Calculated properties

YSc2In2N5 (space group R3m, No. 160), uniaxially strained by +1.5% along [11-20] / PBEsol / c-axis length: 39.30 Å / theoretical density: 6.384 g/cm³ / average nearest-neighbor distance: 2.276 Å / shortest Sc–neighbor distance in the first coordination shell: 2.240 Å / distance from Sc to its farthest first-shell neighbor: 2.323 Å / avg. transverse strain ε_T: -0.350 %
ordered GaTe0.5Se0.5 (space group P-6m2, No. 187) / PET-OMAD-S+D3(BJ) (machine-learned potential) / modulus of rigidity (Hill average): 20.64 GPa / polycrystalline Young's modulus (Hill): 52.22 GPa / C11: 83.47 GPa / C12: 25.56 GPa / C13: 15.94 GPa / C33: 58.75 GPa
CdMnSeTe (space group R-3m, No. 166) / PBE (remark: doubtful: it relaxed to a cell whose proportions differ from the given one's by over 8%) / calculated band gap: 0.00 eV
Zn5S4Te (space group I-4m2), -1.5% biaxial strain in the (001) plane / LDA / calculated band gap: 0.92 eV
FeNiB2 (space group Amm2, No. 38), (001)-plane biaxial strain: -1.5%, cell clamped out of plane / PBEsol / net magnetization: 0.21 μB/atom
GaInAs2 (space group C2/m), on the lattice of GaInSb2 / PBE / DOS within ~0.2 eV of E_F: 0.454 states/eV per atom / average v_F: 7.262 10⁵ m/s
Al3PAs2 (space group Imm2, No. 44) / r²SCAN+rVV10 / frequency of the lowest Γ-point optical mode (negative values denote imaginary frequencies): 101.9 cm^-1
FeRh2Pd (space group P4mm, No. 99), lattice parameters set to FeCo2Pd values / PBE / net magnetization: 0.61 μB/atom
IrCo2NiGe2 (space group P-4m2, No. 115), lattice parameters set to IrPd2NiGe2 values / PBE / net magnetization: 0.50 μB/atom
PtNiGeSi (space group P2_1, No. 4), uniaxially strained by -0.75% along [100] / PET-OMat-S (machine-learned potential) / E_strained − E_unstrained: 0.247 meV per atom / stress along the uniaxial loading direction (positive for tension): -0.719 GPa
ZrSiC2 (space group P63mc), +1.5% biaxial strain in the (0001) plane / LDA / CBM effective mass: 0.51 m_0
Si3CGe2 (space group Imm2, No. 44), uniaxially strained by +1% along [010] / PBE / cell parameter a: 3.639 Å / b-axis lattice constant: 11.14 Å / c-axis length: 5.187 Å / theoretical density: 3.815 g/cm³ / average nearest-neighbor distance: 2.098 Å / shortest Ge–neighbor distance in the first coordination shell: 2.373 Å
FeSi (space group Pm-3m) / PBEsol / average volume per atom: 10.2 A^3/atom
actinium nitride (space group P6_3mc, No. 186), (0001)-plane biaxial strain: +1.5%, cell clamped out of plane / PBEsol / DOS within ~0.2 eV of E_F: 0.069 states/eV per atom
ordered Mg0.5Cd0.5Cl2, nanosheet / HSE06 / calculated direct band gap: 5.865 eV
InGa5P6 (space group Cm) / PBE / longitudinal sound speed in the polycrystalline material: 5.711 km s⁻¹ / S-wave velocity of the polycrystalline material: 3.350 km s⁻¹ / θ_D from the mean sound velocity: 396.0 K
K2CoPdF6 (space group P4/mmm, No. 123), lattice parameters set to K2CoNiF6 values / PBEsol (remark: doubtful: a missing or small moment may come from starting with too little spin, or none) / DOS within ~0.2 eV of E_F: 0.574 states/eV per atom / spin polarization near the Fermi level: -74.56 %
SmLaRh2Pt2 (space group Imm2, No. 44) / MACE-MPA-0 (machine-learned potential) (remark: without LO-TO splitting) / ω_max(Γ): 213 cm^-1
WTaSi2 (space group Pmc2_1, No. 26) / LAK / DOS within ~0.2 eV of E_F: 0.504 states/eV per atom
Sc5Mn2B7 (space group Cmmm) / PBE / E_f: -0.14 eV per atom
cubic perovskite barium stannate / rSCAN (remark: without LO-TO splitting) / ω_max(Γ): 617 cm^-1 [experiment: highest zone-centre phonon 723 cm⁻¹ (cubic perovskite, single crystal, LO3 mode, flux-grown, far-IR spectroscopy)]
Ag5InSn2 (space group Pmm2) / PBE+D3(BJ) / DOS within ~0.2 eV of E_F: 0.288 states/eV per atom
ordered GaTe0.25Se0.75 (space group P3m1, No. 156) / PBE+D3(BJ) / direction-averaged hole mass m_h (harmonic mean): 0.161 m_0 / modulus of rigidity (Hill average): 18.42 GPa / polycrystalline Young's modulus (Hill): 45.99 GPa / C11: 86.08 GPa / C12: 22.68 GPa
Sr2BiNbO6 (space group P4/mmm, No. 123) / PBE / average volume per atom: 15.6 A^3/atom